Ca4Bi4O8IBr3 in Cm; LAK; theoretical band gap: 3.69 eV
InCrBF6 in P1, triclinic, 120° spiral spin structure; HSE; theoretical band gap: 3.75 eV
SrCa2In2As4 in P1, triclinic, ordered variant in Cm; r²SCAN; theoretical band gap: 0.58 eV
BaLuCuFeO5 in P4mm, tetragonal, +0.75% [110] uniaxial strain; GGA-PBEsol (remark: not the ground state); theoretical band gap: 0.00 eV
MoTi2S4Se2 in P-3m1; MS1; theoretical band gap: 0.00 eV
CdBH5 in C2/c, monoclinic, -1.5% equibiaxial strain in (001); r²SCAN; theoretical band gap: 2.71 eV
InSbSe4 in P2/m; rVV10; theoretical band gap: 0.00 eV
In3Al4P4As3 in R3m, rhombohedral, pressurized to 1.5 GPa; HSE; theoretical band gap: 1.33 eV
Pd6AuCu2Sn3 in Pmmm, orthorhombic; BEEF-vdW; theoretical band gap: 0.00 eV
ordered InTe0.5Se0.5 in Fmmm, orthorhombic, -2.25% equibiaxial strain in (010); HSE; theoretical band gap: 0.16 eV
Ir7Sn in Fm-3m, cubic, at the lattice parameters of Ir7Al; r²SCAN; theoretical band gap: 0.00 eV
NaLi2AcP2 in P-3m1, +0.8% uniaxial strain along [0001]; HSE; theoretical band gap: 1.47 eV
BaSrCl4 in P4/mmm, +2.4% biaxial strain in the (110) plane, other dimensions held; PBE0; theoretical band gap: 6.91 eV
Sc2Rh4CdAl in P4/mmm, tetragonal; GGA-PBEsol; theoretical band gap: 0.00 eV
ordered Hg0.375Zn0.625S0.75Te0.25 in P3m1, trigonal; HSE; theoretical band gap: 0.61 eV
LaAgAsF in P4/nmm; HSE; theoretical band gap: 0.46 eV